Compound & Symmetry & Theory & Mean atomic volume [Å³/atom] \\
\hline
CrPd$_{8}$Pt$_{2}$ & C2/m, No. 12 & r²SCAN & 14.9 \\
GdMo$_{16}$O$_{44}$ & P1, No. 1 & r²SCAN+U & 15.7 \\